amorphous Si2N2O, reaction Si-N + CH3OH → Si-OCH3 + H-N of one molecule with one Si-N bond, lowest found in a search over such bonds / rev-vdW-DF2 on r²SCAN+rVV10 geometries (remark: the same calculation in r2SCAN+rVV10 missed its lab check on reaction energies; a learned potential made the glass; the attacked bond doesn't fully break) / reaction energy relative to the gas-phase molecule and the pristine glass (negative = exothermic) -0.60 eV
Zr (P63/mmc), interstitial Pd / r2SCAN meta-GGA / Pd magnetic moment 0 Bohr magnetons / defect relaxation volume 17.2 Å³ / closest Pd-Zr contact 2.52 Å
polar orthorhombic (Pca21) HfO2 with N on 3.12% of the anion sites and compensating vacancies on 1.56% of the O sites, (001) film at 0% biaxial strain, Hf32O61N2 cell, uniform polarization reversal through the tetragonal structure / r²SCAN+rVV10 / volume per cation at the transition state 33.18 Å³ / calculated band-gap energy (at the transition state) 4.09 eV
F-covered monoclinic ZrO<sub>2</sub>(-111), 18.0 F atoms/nm², reaction Zr(SCH3)2* + F* + CH3SH(g) → Zr(SCH3)3* + HF(g) at a top Zr atom (originally bonded to 6 F; already out on the surface, 6.4 Å from its lattice site), in a rebuilt form of the surface, 1.33 nm² cell / r²SCAN+rVV10 (remark: not checked against measurements; a state may be metastable; includes a rearrangement of the surface; the surface has many rebuilt forms, and lower ones may exist; the surface is metastable, as it has a lower form) / reaction energy of the ligand's uptake 0.80 eV
amorphous Ga2O3, Ga atom (bonded to 4 O; 3.53 Å from the defect) (the higher in coupling of 2 such) at an O vacancy (charge +2; the missing O was bonded to 4 Ga; nearest metals Ga at 2.1 Å, Ga at 2.1 Å, Ga at 2.3 Å, Ga at 2.4 Å and Ga at 3.1 Å) / r2SCAN meta-GGA (remark: such values missed their lab check; a learned potential made the glass) / ⁷¹Ga quadrupolar coupling constant C_Q 16.5 MHz / η<sub>Q</sub> 0.64
N<sub>2</sub>O* → NO* + N* on Ru(0001) at a DMPD precoverage of 1.3 nm⁻², 1.59 nm² cell, dmpd: 2,4-dimethylpentadienyl / r²SCAN+rVV10//rev-vdW-DF2 (remark: not checked against measurements) / reaction energy for separately adsorbed reactants and products -2.21 eV
Zn on Si's site near the interface of amorphous SiO<sub>2</sub> on amorphous InGaZnO<sub>4</sub> (model 2), 1.6 Å into the amorphous SiO2 from interface 2, at a site bonded to 4 O / HSE06 hybrid DFT (remark: one site in one model; a metastable level; includes a wider rearrangement of the stack; not converged with the cell's size; this method missed its lab check; includes rebonding) / unrelaxed trap level (-1 → -2, initial-state geometry) above the valence band top of amorphous InGaZnO<sub>4</sub> 2.42 eV / lattice relaxation energy following the vertical -1 → -2 transition 1.48 eV / mass-weighted displacement ΔQ between charge states -1 and -2 6.6 amu^½ Å
an extra Ge atom in amorphous SiO2 with one OH group to six Si, mean over cells' lowest sites / PBEsol on r²SCAN geometries (remark: not checked against measurements; the glass is a bond-switching model) / (2+/0) charge transition level above the VBM 2.10 eV
silicon and cerium co-doped tetragonal-phase ZrO<sub>2</sub> (P42/nmc), at 6.25% and 6.25% of cation sites, respectively, stress-free, one quasi-random Zr28Si2Ce2O64 cell / r²SCAN+rVV10 (remark: this method missed its lab check) / relative energy with respect to the ferroelectric Pca2_1 phase -97.7 meV per formula unit
the second transition state in the aqueous cleavage of the Si-Si bond of SiH(SiH3)2-SiH3 (a cluster model of silicon) by OH⁻, 2 further explicit waters, etchant at 1 mol/L, associative path; at this point: Si-Si breaks / ωB97M-V/SMD//B3LYP-D4 / Wiberg bond index (WBI) for the Si-Si bond to the departing group 0.47 / q<sub>IAO</sub>(central Si) 0.57 e / IAO charge q(Si) of the leaving atom -0.05 e
initially bare Cu(111), then modified (added O: 9.1 per nm²), recoil ejection of O from the surface, kick along the outward normal to the O atom, which has 3 O-Cu bonds to the surface and is outermost, 0.66 nm² cell at 0 K / r²SCAN molecular dynamics (remark: not checked against measurements) / estimated residual outward kinetic energy of O after escape, for a recoil energy of 6.88 eV 0.19 eV / estimated residual outward kinetic energy of O after escape, for a recoil energy of 9.214 eV 2.65 eV
a free-standing (101) film of 8 cation layers cut from polar orthorhombic (Pca21) HfO2, polar axis c, with 5 H2O taken up on each face per 36 Å² cell / r²SCAN+rVV10 (remark: not checked against measurements; some molecules are loosely bound and turn easily; sensitive to the arrangement of H) / difference in vacuum energy level, positively poled face minus negatively poled face -4.06 eV
gaseous SiCl3(O2CH), name: trichloro(formato)silane / binary-encounter-Bethe (BEB) theory on Hartree-Fock orbitals with an ωB97M-V threshold (remark: this method missed its lab check) / maximum total EI cross section 14.9 Å²
monoclinic WO<sub>3</sub> (P2<sub>1</sub>/c), interstitial N (N<sub>i</sub>), in the growth that favours it most, with chemical potentials relative to the elements of -1.03 eV for N / r²SCAN with HSE06 band edges (remark: a lower state may be missing; an unsure finite-size correction; not checked against measurements) / energy of formation for net charge +5 with the electron chemical potential at the VBM -4.58 eV
reaction Rh(CH2CHCHCH2)(Cp)* → Rh(Cp)* + CH2CHCHCH2* on Rh(211) precovered with 7.9 O per nm², 1.78 nm² cell / rev-vdW-DF2 (remark: this method missed its lab check on clean surfaces' barriers; the surface itself rearranges; the layer rearranges into a higher form than its reference, and a lower one may exist; only an estimate, as no saddle converged) / E<sub>a</sub> from the adsorbed reactant 0.51 eV / saddle-point energy with respect to the gaseous reactant -1.43 eV
MgO (Fm-3m), Rh on Mg's site, in its lowest form at each charge / DD-r²SCAN (remark: not checked against measurements) / ΔV<sub>rel</sub> (q = +1, E<sub>F</sub> = E<sub>V</sub>) 0.8 Å³ / relaxation volume in charge state +1 with the Fermi level at the conduction band minimum 11.1 Å³ / ∂E^f/∂ε<sub>biax</sub>, (001) plane, tensile ε > 0, q = +1, E<sub>F</sub> = VBM -12 meV/% / strain derivative of the defect formation energy under uniaxial tension along [110], charge state +1, Fermi level at the VBM -6 meV/%